DFT results

B3LYP-D4/C-PCM gives the second transition state in the aqueous cleavage of the Ge-H bond of GeH2(GeH3)-H (a cluster model of germanium) by OH⁻ with N(CH3)4⁺ (3 further explicit waters, etchant at 1 mol/L, its parts already together, direct path with no adduct; at this point: H transfer) a Ge-H distance (bond to the leaving group) of 3.412 Å and a magnitude of the imaginary frequency of 1094 cm-1.

B3LYP-D4/C-PCM predicts that the intermediate in the aqueous cleavage of the Ge-H bond of GeH3-H by NH2O⁻ (3 further explicit waters, etchant at 1 mol/L, direct path with no adduct; at this point: with the bond broken and a new group on the center) has a Ge-H distance (bond to the leaving group) of 5.578 Å, a Ge-O distance (new bond) of 1.858 Å and an angle between the new bond and the bond to the leaving group of 21 degrees.